Computed values

DFT (r2SCAN) run on amorphous Ti37Al27C36 with one added K atom, initial guess: largest voids, structure relaxed, mean across sites (remark: a learned potential made the glass) finished: K magnetic moment at the saddle point of the easiest hop = 0.0 μ_B, nearest-neighbor distance of K at the saddle point of the lowest-barrier hop = 2.68 Å